Task: estimate the r2SCAN result for TiNiPtGa (space group I-4m2).
Answer: wavelength (dip in reflectance) 450 nm and reflectance (dip in reflectance) 49 %

Q: What does r2SCAN give for Sr₂RhCu (space group Amm2)?
A: The wavelength (dip in reflectance) is 440 nm and the reflectance (dip in reflectance) is 44 %.

Q: What does r2SCAN give for La₆RhIr₂Au (space group R3)?
A: The wavelength (dip in reflectance) is 490 nm and the reflectance (dip in reflectance) is 41 %.

Q: What does r2SCAN give for ScHfCoCu (space group F-43m)?
A: The wavelength (dip in reflectance) is 410 nm and the reflectance (dip in reflectance) is 36 %.

Q: What does r2SCAN give for La₂Pd₃AlGe₄ (space group P-4m2)?
A: The wavelength (dip in reflectance) is 630 nm and the reflectance (dip in reflectance) is 46 %.

Q: What does r2SCAN+rVV10 give for Mg₂InBi (space group P4/mmm)?
A: The wavelength (dip in reflectance) is 650 nm and the reflectance (dip in reflectance) is 62 %.

Q: What does r2SCAN give for Ca₃Ga₈Al₃ (space group Immm)?
A: The wavelength (dip in reflectance) is 720 nm and the reflectance (dip in reflectance) is 61 %.

Q: What does r2SCAN give for L21 ScAg₂In?
A: The wavelength (dip in reflectance) is 520 nm and the reflectance (dip in reflectance) is 38 %.

Q: What does r2SCAN give for LiYPt2Ga2 (space group P-3m1)?
A: The wavelength (dip in reflectance) is 420 nm and the reflectance (dip in reflectance) is 39 %.

Task: estimate the r2SCAN result for NbN (space group P-62m).
Answer: wavelength (dip in reflectance) 680 nm and reflectance (dip in reflectance) 42 %

Q: What does r2SCAN give for Sc₃NiPd₂Ga₃ (space group P-62m)?
A: The wavelength (dip in reflectance) is 400 nm and the reflectance (dip in reflectance) is 46 %.

Task: estimate the r2SCAN result for Ca₄PdAu₂ (space group R-3m).
Answer: wavelength (dip in reflectance) 430 nm and reflectance (dip in reflectance) 47 %

Q: What does r2SCAN give for Y₂Mg₃Cu (space group R-3m)?
A: The wavelength (dip in reflectance) is 440 nm and the reflectance (dip in reflectance) is 43 %.

Q: What does r2SCAN give for Mg₆InGa₂ (space group Immm)?
A: The wavelength (dip in reflectance) is 630 nm and the reflectance (dip in reflectance) is 75 %.

Q: What does r2SCAN give for Sr₂Cu₄GeAs₃ (space group P-4m2)?
A: The wavelength (dip in reflectance) is 520 nm and the reflectance (dip in reflectance) is 31 %.

Task: estimate the r2SCAN result for HfRhGa₂ (space group Cmcm).
Answer: wavelength (dip in reflectance) 510 nm and reflectance (dip in reflectance) 44 %

Task: estimate the r2SCAN result for Sc₄NiRh₂Pd (space group R-3m).
Answer: wavelength (dip in reflectance) 460 nm and reflectance (dip in reflectance) 30 %

Task: estimate the r2SCAN result for Hf₂Si (space group I4/mcm).
Answer: wavelength (dip in reflectance) 460 nm and reflectance (dip in reflectance) 44 %

Q: What does r2SCAN give for YNiZn₄ (space group Pmma)?
A: The wavelength (dip in reflectance) is 580 nm and the reflectance (dip in reflectance) is 51 %.

Q: What does r2SCAN give for Ca6Au5P (space group Immm)?
A: The wavelength (dip in reflectance) is 450 nm and the reflectance (dip in reflectance) is 44 %.

Task: estimate the r2SCAN result for TiSnS2 (space group P63/mmc).
Answer: wavelength (dip in reflectance) 660 nm and reflectance (dip in reflectance) 44 %

Q: What does r2SCAN give for Sc₅Pt₆Al (space group Immm)?
A: The wavelength (dip in reflectance) is 420 nm and the reflectance (dip in reflectance) is 22 %.

Task: estimate the r2SCAN+U result for A-site-ordered perovskite CaCu₃Fe₄O₁₂ (space group Im-3).
Answer: wavelength (dip in reflectance) 550 nm and reflectance (dip in reflectance) 25 %

Q: What does r2SCAN give for Th₃Al₂C₂ (space group I4/mmm)?
A: The wavelength (dip in reflectance) is 440 nm and the reflectance (dip in reflectance) is 47 %.

Q: What does r2SCAN give for Y₆AuP₂Se₃ (space group C2/m)?
A: The wavelength (dip in reflectance) is 530 nm and the reflectance (dip in reflectance) is 21 %.

Q: What does r2SCAN give for Ca₂PdAuN (space group P4/mmm)?
A: The wavelength (dip in reflectance) is 450 nm and the reflectance (dip in reflectance) is 40 %.

Q: What does r2SCAN give for Ba₆Sn₂Ge (space group P-62m)?
A: The wavelength (dip in reflectance) is 560 nm and the reflectance (dip in reflectance) is 43 %.

Q: What does r2SCAN give for B32 LiGa?
A: The wavelength (dip in reflectance) is 610 nm and the reflectance (dip in reflectance) is 54 %.

Task: estimate the r2SCAN result for Nb₅Rh₆Ga (space group Immm).
Answer: wavelength (dip in reflectance) 500 nm and reflectance (dip in reflectance) 55 %

Task: estimate the r2SCAN result for La₂Ag₃In₄Al (space group P-4m2).
Answer: wavelength (dip in reflectance) 420 nm and reflectance (dip in reflectance) 48 %

Task: estimate the r2SCAN result for GaZr5S8 (space group C2/m).
Answer: wavelength (dip in reflectance) 570 nm and reflectance (dip in reflectance) 20 %

Task: estimate the r2SCAN result for Sr5Al5Ge (space group P-6m2).
Answer: wavelength (dip in reflectance) 400 nm and reflectance (dip in reflectance) 49 %